{"compound": "K2NdP2S7(10-3)", "space_group": "P2_1/c, No. 14", "system": "terminated by half a layer of S over half a layer of K4S8, half a layer of S and P, from the bulk band edges", "method": "r2SCAN+rVV10", "remark": "4f levels left out", "valence band maximum below the vacuum level [eV]": 5.73}
{"compound": "CsLiCN2", "space_group": "P2/c, No. 13", "system": "K(Cs)", "method": "r2SCAN with HSE06 band edges", "(-/0) CTL above the VBM [eV]": 3.89, "(-/0) CTL below the CBM [eV]": 0.13}
{"compound": "anatase TiO2", "space_group": "I4_1/amd, No. 141", "system": "Cl(i), growth conditions most conducive to defect formation", "method": "r2SCAN with HSE06 band edges", "remark": "further charges may be stable", "defect formation energy ΔHD,q (q = +3, EF = EV) [eV]": -0.40, "defect formation energy ΔHD,q (q = +2, EF = EV) [eV]": 1.82, "defect formation energy ΔHD,q (q = +1, EF = EV) [eV]": 3.00, "defect formation energy ΔHD,q (q = 0, EF = EV) [eV]": 5.33, "defect formation energy ΔHD,q (q = -1, EF = EV) [eV]": 7.43}
{"compound": "Mn2VAl", "space_group": "Fm-3m, No. 225", "system": "neutral Vac(V), μ_V at the V-rich limit", "method": "r2SCAN meta-GGA", "formation energy without structural relaxation [eV]": 2.62, "change in total magnetization [Bohr magnetons]": 4.5}
{"compound": "cubic Y2O3", "space_group": "Ia-3", "system": "F on O's site next to a vacancy of Y", "method": "HSE06 hybrid DFT", "remark": "the host may rearrange around F_O–v_Y(+2)", "M_tot (q = +2) [Bohr magnetons]": 2}
{"compound": "CaAl4S7", "space_group": "Pmn2_1, No. 31", "system": "Li(Ca)", "method": "r2SCAN with HSE06 band edges", "zero-phonon transition energy for electron capture by the q = 0 defect [eV]": 3.27, "reorganisation energy λ for electron capture by a centre of charge 0 [eV]": 0.59, "mean phonon energy Eph for capture of an electron by the 0 charge state [meV]": 46, "lower bound on the Huang–Rhys factor S for electron capture in charge state 0": 12.7, "classical NMP barrier (e⁻ capture, initial charge state 0) [eV]": 3.03, "emission peak energy for radiative electron capture in charge state 0 [eV]": 2.68}
{"compound": "NiZrSnSe3", "space_group": "Cmcm, No. 63", "method": "r2SCAN+rVV10", "E_exf [meV/Å^2]": 25.4, "energy per atom required to isolate a layer from the bulk [meV/atom]": 80, "density of states D(EF) of the free-standing layer [per eV per atom]": 0.12, "valence–conduction band overlap in the monolayer [eV]": 0.04, "monolayer work function [eV]": 4.36}
{"compound": "GaAlSb2", "space_group": "R3m", "system": "Sb on Ga's site", "method": "r2SCAN+rVV10 with HSE06 band edges", "remark": "further charges may be stable", "(+/2+) CTL above the VBM [eV]": 0.41, "(+/2+) CTL below the CBM [eV]": 0.64, "(0/+) CTL above the VBM [eV]": 0.75, "(0/+) CTL below the CBM [eV]": 0.30}
{"compound": "wurtzite ZnO", "space_group": "P63mc", "system": "interstitial Li, in the growth that favours it most", "method": "r2SCAN with HSE06 band edges", "formation energy with the Fermi level at midgap [eV]": -0.25}
{"compound": "NbNiGe", "space_group": "Pnma", "method": "r2SCAN meta-GGA", "dNN(Ni–Ge) [Å]": 2.33, "dNN(Nb–Ge) [Å]": 2.68}
{"compound": "BaTb2S4", "space_group": "Pnma, No. 62", "system": "V(Tb), 4c position, (x, y, z) = (0.07, 0.25, 0.39)", "method": "r2SCAN+rVV10 with HSE06 band edges", "remark": "further charges may be stable; 4f levels left out", "(+/3+) CTL above the VBM [eV]": 0.20, "(+/3+) CTL below the CBM [eV]": 2.38, "(-/+) CTL above the VBM [eV]": 0.87, "(-/+) CTL below the CBM [eV]": 1.71, "(2-/-) CTL above the VBM [eV]": 1.18, "(2-/-) CTL below the CBM [eV]": 1.40}
{"compound": "CsCd4As3(001)", "space_group": "P4/mmm, No. 123", "system": "terminated by half a layer of Cs over As", "method": "r2SCAN+rVV10", "outward displacement of the outermost Cs atoms relative to the slab centre [Å]": -0.40}
{"compound": "FeRuO4(001)", "space_group": "P2_1/c, No. 14", "system": "terminated by 2 O over FeRu, from the bulk band edges", "method": "r2SCAN meta-GGA", "EA [eV]": 5.82}
{"compound": "alpha-MoO3", "space_group": "Pnma, No. 62", "system": "Li(i), assuming phase equilibrium with the bulk decomposition products", "method": "r2SCAN+rVV10 with HSE06 band edges", "remark": "further charges may be stable", "formation energy with the Fermi level at midgap [eV]": -0.06}
{"compound": "KPO3NH3(010)", "space_group": "P2_1/c, No. 14", "system": "terminated by 3 O over PH3", "method": "r2SCAN meta-GGA", "γ_surf [J m-2]": 0.38}
{"compound": "Cs5BiMo4O16", "space_group": "C2/c", "system": "Bi vacancy", "method": "r2SCAN with HSE06 band edges", "remark": "further charges may be stable", "zero-phonon transition energy for electron capture by the q = -2 defect [eV]": 2.89, "reorganisation energy λ for electron capture by a centre of charge -2 [eV]": 0.82, "mean phonon energy Eph for capture of an electron by the -2 charge state [meV]": 68, "classical NMP barrier (e⁻ capture, initial charge state -2) [eV]": 1.32, "emission peak energy for radiative electron capture in charge state -2 [eV]": 2.07, "photoluminescence linewidth at 300 K for recombination of a conduction-band electron with the defect in charge state -2 [eV]": 0.60}
{"compound": "Zr6Rh7Al16(110)", "space_group": "Fm-3m, No. 225", "system": "terminated by half a layer of Al over Zr2Rh3Al8", "method": "r2SCAN meta-GGA", "E_vac − EF [eV]": 4.34}
{"compound": "Ca4Ni3C5(010)", "space_group": "C2/m, No. 12", "system": "terminated by Ca4Ni3C5 over Ca4Ni3C5", "method": "r2SCAN meta-GGA", "E_vac − EF [eV]": 3.42}
{"compound": "Y3Au2Al(001)", "space_group": "P4/mmm, No. 123", "system": "terminated by Au over Y", "method": "r2SCAN meta-GGA", "E_vac − EF [eV]": 4.34}
{"compound": "BaPtO3", "space_group": "P63mc", "system": "(10-10) surface, ending in Ba over O, from the bulk band edges", "method": "r2SCAN meta-GGA", "valence band maximum below the vacuum level [eV]": 3.73}
{"compound": "molybdenite (MoS2)", "space_group": "P6_3/mmc, No. 194", "system": "V(S)", "method": "HSE06 hybrid DFT", "remark": "The perfect crystal gains by a distortion that a defect or a carrier set off in another calculation, so it is probably unstable at 0 K, and these numbers are for the undistorted form", "0–0 transition energy for hole capture starting from charge state -1 [eV]": 0.86, "Franck–Condon relaxation energy on hole trapping by the -1 charge state [eV]": 0.08, "free-to-bound emission peak (radiative hole capture, initial q = -1) [eV]": 0.78, "full width at half maximum of the emission band at 300 K for hole capture at charge -1 [eV]": 0.15}
{"compound": "Cu2ZnSnSe3S", "space_group": "P1, No. 1", "system": "V(Se), Wyckoff position 1a at (0.91, 0.85, 0.25), chemical potentials most favourable to the defect", "method": "r2SCAN with HSE06 band edges", "remark": "further charges may be stable", "formation energy with the Fermi level at midgap [eV]": 1.26}
{"compound": "BaLaAuTeSe2", "space_group": "Cmcm", "system": "F on Se's site, in the growth that favours it most", "method": "r2SCAN+rVV10 with HSE06 band edges", "formation energy with the Fermi level at midgap [eV]": 2.00}
{"compound": "Sr3MgTa2O9(0001)", "space_group": "P-3m1, No. 164", "system": "terminated by half a layer of Mg over SrO3, from the bulk band edges", "method": "HSE06 hybrid DFT", "EA [eV]": 0.12}
{"compound": "NbTeSe", "space_group": "R3m", "method": "r2SCAN+rVV10", "E_exf [meV/Å^2]": 23.6, "energy per atom required to isolate a layer from the bulk [meV/atom]": 88, "vacuum level difference between the two sides of the monolayer [eV]": 0.39, "net magnetisation M of the isolated layer [μB per formula unit]": 0.98, "layer thickness d (between outermost atomic centres) [Å]": 3.49}
{"compound": "BaSn0.7Zr0.3(PO4)2", "space_group": "C2/m, No. 12", "system": "chemically disordered alloy", "method": "r2SCAN meta-GGA", "atomic volume [Å3/atom]": 14.4}
{"compound": "LiB6C(120)", "space_group": "Amm2, No. 38", "system": "terminated by LiB over 2 B", "method": "r2SCAN meta-GGA", "E_vac − EF [eV]": 4.55}
{"compound": "antifluorite Na2Te(331)", "system": "terminated by Na over Te, from the bulk band edges", "method": "r2SCAN+rVV10", "EA [eV]": 2.16}
{"compound": "VTe4(101)", "space_group": "P4/mcc, No. 124", "system": "terminated by Te over Te and V", "method": "r2SCAN+rVV10", "outward displacement of the outermost Te atoms relative to the slab centre [Å]": 0.70}
{"compound": "La3Ti2O7", "space_group": "I4/mmm", "system": "(101) surface, ending in La over O, La and O", "method": "r2SCAN meta-GGA", "E_vac − EF [eV]": 2.57}
{"compound": "InTe", "space_group": "R3m, No. 160", "system": "Sb(Te), site at 0 0 0.49, multiplicity 3, Wyckoff letter a", "method": "HSE06 hybrid DFT", "(-/0) CTL above the VBM [eV]": 0.03, "(-/0) CTL below the CBM [eV]": 0.99}
{"compound": "Y10Ge3Sb3(10-10)", "space_group": "P-62m, No. 189", "system": "terminated by GeSb over 2 Y", "method": "r2SCAN meta-GGA", "scalar surface stress ½ Tr f (positive if tensile) [N/m]": 1.4}